compound & symmetry & case & theory & maximum first-shell bond length around silicon [Å] & ε_zz (z normal to the (001) plane) [%] \\
\hline
Ge3Sn3Si2 & Cm, monoclinic & (001) in-plane biaxial strain of +1.5% & DFT-HSE06 & 2.641 & -1.181 \\